First-principles data

formula & symmetry & system & functional & result \\
\hline
NiIrMnV & No. 47 & - & LDA & volume per atom 11.6 Å^3/atom \\
Ruddlesden-Popper CoLa$_2$O$_4$ & No. 139 & - & r²SCAN & calculated E$_g$ 0.00 eV \\
Ni$_2$MnCo$_7$ & No. 156 & - & r²SCAN & formation energy from the elements 0.03 eV/atom \\
CdPb$_3$SSe$_3$ & No. 44 & +2% axial strain in the [100] direction & M06-SX & calculated min. direct gap 1.719 eV \\
Pt$_3$SnS$_8$ & No. 12 & -1.2% biaxial strain parallel to (100) & TM & calculated E$_g$ 0.97 eV \\
Zn$_3$HgS$_4$ & No. 156 & +1% biaxial strain parallel to (0001) & r²SCAN & frequency of the lowest Γ-point optical mode (negative values denote imaginary frequencies) 28.77 1/cm \\
VZrHfSe$_6$ & No. 146 & - & r²SCAN+D3(BJ) & density 6.253 g/cm³; mean NN distance 2.576 Å; a-axis length 6.331 Å; lattice parameter c 18.23 Å; mean distance d$_{avg}$ of the 6 nearest atoms from the V site 2.553 Å \\
ZnHg$_2$PbTe$_4$ & No. 160 & - & PBEsol & volume per atom 35.3 Å^3/atom \\